formula & symmetry & case & functional & remark & result \\
\hline
BaAu$_2$(SO$_4$)$_4$(10-1) slab & C2/m & terminated by 2 O over 2 O and S$_2$O$_2$, from the bulk band edges & HSE06 hybrid DFT & - & ionization energy 9.32 eV \\
alpha-quartz germanium dioxide & P3$_1$21 & Hf$_\text{Ge}$–V$_\text{Ge}$ center & HSE06 hybrid DFT & Hf_Ge–v_Ge(-2) can rearrange into a lower defect; v_Ge can rearrange into a lower defect & binding energy of the complex ((Hf$_\text{Ge}$–V$_\text{Ge}$) (q = -2) from Hf$_\text{Ge}$ (q = 0) + V$_\text{Ge}$ (q = -2), positive if bound) 1.55 eV \\
layered perovskite Ca$_3$Ti$_2$O$_7$(100) slab & - & terminated by O over Ca, from the bulk band edges & HSE06 hybrid DFT & - & ionization energy 5.31 eV \\
Zn$_3$TeS$_2$ & Cc & Ni$_\text{Zn}$ defect, 4a site, fractional coordinates 0.04, 0.4, 0.03, growth limit where the defect forms most readily & r²SCAN with HSE06 band edges & - & energy of formation for net charge +2 with the electron chemical potential at the VBM 0.69 eV; energy of formation for net charge +1 with the electron chemical potential at the VBM 0.32 eV; energy of formation for net charge 0 with the electron chemical potential at the VBM 0.47 eV; energy of formation for net charge -1 with the electron chemical potential at the VBM 2.17 eV; energy of formation for net charge -2 with the electron chemical potential at the VBM 5.06 eV \\
Ba2MgBi2 & Cmc21 & interstitial Ba, in the growth that favours it most & r²SCAN+rVV10 with HSE06 band edges & further charges may be stable & energy of formation for net charge +2 with the electron chemical potential at the VBM -0.03 eV; energy of formation for net charge +1 with the electron chemical potential at the VBM 0.89 eV; energy of formation for net charge 0 with the electron chemical potential at the VBM 1.83 eV \\
Si3N4 & - & K migration by the interstitial mechanism, β-phase, charge +1 & HSE06 hybrid DFT & this method missed its lab check & barrier height for migration in the [0 0 1] direction 0.09 eV \\
La$_3$Ag$_4$Si$_2$(010) slab & C2/m & terminated by La$_3$Ag$_4$Si$_2$ over La$_3$Ag$_4$Si$_2$ & r2SCAN meta-GGA & - & E$_{surf}$ 1.17 J m⁻² \\
α-magnesium antimonide & - & Tm$_\text{Mg}$ defect, on the 1a site, fractional coordinates 0, 0, 0 & r²SCAN+rVV10 with HSE06 band edges & - & number of unpaired non-4f electrons (q = +1) 0.00; number of unpaired non-4f electrons (q = 0) 1 \\
CaIn2P2 & P63/mmc & P vacancy, in the growth that favours it most & r²SCAN with HSE06 band edges & - & E$_{form}$ (E$_F$ at midgap) 1.54 eV \\
Y$_4$Rh$_9$Ge$_5$(10-11) slab & R-3m & terminated by a half-occupied layer of Rh over Y, Rh and Y & r2SCAN meta-GGA & - & direction-averaged surface stress (tensile positive) 1.5 N/m \\
Ti$_4$CN$_3$ & P2/c & neutral V$_\text{C}$ defect, C-rich limit & r2SCAN meta-GGA & - & formation energy before geometry optimization 1.98 eV; variation of the total magnetic moment 0.0 μB \\
HZO & Pc & V$_\text{Zr}$ defect, ordered alloy structure & HSE06 hybrid DFT & v_Zr(0) can rearrange into a lower defect; the host may rearrange around v_Zr(0); v_Zr can rearrange into a lower defect; shallow levels aren't counted & most positive stable charge state 0 e \\